| Formula | Space group | Case | Functional | Remark | Result |
|---|---|---|---|---|---|
| monoclinic Al3GaN2P2 | Pm | - | r2SCAN | - | electron effective mass 0.26 m_e |
| monoclinic BiCaF8Sb | Cm | - | r2SCAN+D3(BJ) | doubtful | electron effective mass 1.60 m_e |
| trigonal Al6As3P2Sb | P3m1 | - | PBEsol | - | bulk modulus 72 GPa |
| orthorhombic HfK2Na2Te4 | C222 | - | rev-vdW-DF2 | doubtful | electron effective mass 1.14 m_e |
| cubic BCLa2Rh6 | Fm-3m | - | MACE-MPA-0 (machine-learned potential) | - | bulk modulus 163 GPa |
| monoclinic GeO6Zr2 | Cm | - | TASK | doubtful | hole mass (harmonic mean over directions) 2.794 m_e |
| tetragonal Li2O4PbZn | I-42m | - | SevenNet-0 (machine-learned potential) | - | shear modulus (Hill average) 27.09 GPa; Young's modulus (Hill average) 71.92 GPa; elastic constant C11 102.8 GPa; elastic constant C12 71.42 GPa; elastic constant C13 58.59 GPa; elastic constant C33 69.45 GPa |
| monoclinic O7Y2Zr2 | C2/m | - | vdW-DF | - | computed smallest direct gap 4.731 eV |
| orthorhombic Au2PRbTe4 | I222 | - | HSE06 | - | volume 36.7 Å³/atom |
| tetragonal MoSnW | I4/mmm | external pressure of 3 GPa | AM05 | - | density of states within about 0.2 eV of the Fermi level 0.314 states/eV per atom |
| cubic Cu2GaZr | Fm-3m | - | r2SCAN+SOC | - | volume 14.8 Å³/atom |
| 2H delafossite AlCuO2 | - | under uniaxial strain of -1.5% in the [1-100] direction | PBEsol | - | computed smallest direct gap 2.414 eV |